Simulation summary

## slab model of the tetragonal HfO2 (112) surface (P42/nmc, free-standing, 8 cation layers), reference cell for hkl: 3.6 × 3.6 × 5.2 Å, adsorbate loading per face: 3 HCl per 36 Å²
LDA on r2SCAN+rVV10 geometries results
remark: not checked against measurements; it may have no barrier to the lower form; only metastable
surface energy (mean of both faces, relative to the crystal and free HCl at 0 K): -0.56 J/m²
E − E_ref (ref.: bulk monoclinic P21/c with isolated HCl at 0 K): -45.7 meV per cation
ΔE_ads per HCl vs. the bare slab (exothermic if negative): -1.874 eV